DFT results

compound	system	method	remark	intensity-weighted harmonic frequency ΣI_iω_i/ΣI_i [1/cm]	vibrational wavenumber in the harmonic approximation with hydrogen exchanged for deuterium [1/cm]
α-cristobalite SiO2(101) slab bearing 4.9 single silanols (≡Si-OH) per square nanometer of surface	band of the O-H stretch of hydrogen-bonded OH bonded to Si (2 modes per cell) at the reacting site after the step Hf-O-H* + SiH(NMe2)3 → Hf-O-SiH(NMe2)2* + HNMe2 (earlier: HfCl4 binds at O-H and loses Cl as HCl, then H2O replaces the grafted group's Cl with OH, releasing HCl (three times)), 1.6 nm² cell	r2SCAN+rVV10	such values missed their lab check in r2SCAN+rVV10; the product may have lower forms	3193	2335